1. cubic RuSi (Pm-3m), under uniaxial strain perpendicular to (111), in-plane lattice parameters fixed: r²SCAN (remark: past the first instability in r2SCAN) distance between the Ru-Si neighbours that the load stretches most (at 27% tensile strain) 3.204 Å, distance between the Ru-Si neighbours that the load stretches most (at 30% tensile strain) 3.280 Å, distance between the Ru-Si neighbours that the load stretches most (at 33% tensile strain) 3.355 Å, distance between the Ru-Si neighbours that the load stretches most (at 36% tensile strain) 3.431 Å, distance between the Ru-Si neighbours that the load stretches most (at 39% tensile strain) 3.507 Å, distance between the Ru-Si neighbours that the load stretches most (at 42% tensile strain) 3.582 Å